- wurtzite GaN (P63mc), In on Ga's site next to Zn on Ga's site, charge 0, spin 1/2, about Cs symmetry, nucleus: Ga with 4 N at 1.91 to 1.95 Å, 3.8 Å from the atom with the most spin, mean of 2 alike: DD-PBE0 on HSE06 geometries ⁶⁹Ga quadrupolar coupling constant CQ -7.62 MHz, atomic spin population (Voronoi partitioning) -0.002 electrons